Computed values

a free-standing (211) film of 5 cation layers cut from antipolar orthorhombic (Pbca) HfO2, indexed on a 10.0 × 5.2 × 5.0 Å cell, at -1.5% biaxial strain, bare | r2SCAN+rVV10 (remark: not checked against measurements; the k-mesh can miss a band edge) | two-surface average ionization energy (IE) 7.17 eV | electron affinity χ (two-surface average) 2.83 eV | computed band gap Eg (counting any surface states) 4.34 eV
isolated slab with 5 metal-atom layers built from bulk P21/c ZrO2 in the (-111) orientation, after adsorption of 2 H2O per 44 Å² on each of the two surfaces | one-shot HSE06 on r2SCAN+rVV10 orbitals and geometries (remark: not checked against measurements; sensitive to the arrangement of H; the k-mesh can miss a band edge) | two-surface average ionization energy (IE) 7.34 eV | electron affinity χ (two-surface average) 1.94 eV | computed band gap Eg (counting any surface states) 5.40 eV
isolated slab with 5 metal-atom layers built from bulk P21/c Hf0.5Zr0.5O2 in the (-111) orientation, alternating Hf/Zr planes, optimized in-plane lattice constants, areas from the as-cut cell, no adsorbates | r2SCAN+rVV10 (remark: the same calculation in HSE06 missed its lab check; the k-mesh can miss a band edge) | E_vac − E_VBM(bulk) averaged over both surfaces 7.21 eV